Simulation summary

We ran r²SCAN+rVV10 on CsAgBrF (space group P6_3mc) and found that its electron effective mass is 0.38 mₑ. We ran r²SCAN+rVV10 on RbTbCdTe3 (space group Cmcm) (remark: 4f levels left out) and found that its E above hull is 0.0 meV atom⁻¹, its calculated density is 5.82 g/cm³ and its heat of formation with spin-orbit effects included is -1.265 eV atom⁻¹. When Ba2Pd3AuBi4 (space group P-4m2) is calculated with r²SCAN+rVV10, the atomic volume is 26.6 A^3/atom. We ran r²SCAN+rVV10 on RbBa2NpS5 (space group Immm) and found that its magnetic moment per atom is 0.00 Bohr magnetons per atom. When FeZn13 (space group C2/m) is calculated with DFT-r2SCAN, the nearest-neighbour Fe–Zn distance is 2.51 Å and the nearest-neighbour Zn–Zn distance is 2.52 Å. We ran r²SCAN+rVV10 on SrSn4Se5 (space group Immm) and found that its number of electrons in occupied 5s states per Sn atom is 1.9, its occupied Sn 5s band center relative to the valence band maximum is -6.35 eV, its number of electrons in occupied 5p states per Sn atom is 1.7, its number of electrons in occupied 4p states per Se atom is 4.7 and its occupied Se 4p band center relative to the valence band maximum is -3.33 eV. We ran DFT-r2SCAN on HoNiB4 (space group I4/mmm) and found that its L* is 75, its CIE a* is 0.00, its b* (CIELAB color) is 6 and its CIELAB chroma is 6. We ran DFT-r2SCAN on La2RhPd3Ga4 (space group P-4m2) and found that its hyperbolic bandwidth is 0.00 eV and its interband ε2 averaged over 800–2500 nm is 43.